Calculations on the cobalt–krypton neutral-atom pair in isolation (head-on impact, CM-frame energies, lowest electronic state obtained) with scalar-relativistic MP2 (remark: not checked against measurements; less sure, as one determinant describes the pair poorly; far from CCSD(T), as second order isn't enough) yield a distance of closest approach (at 10 eV) of 1.521 Å.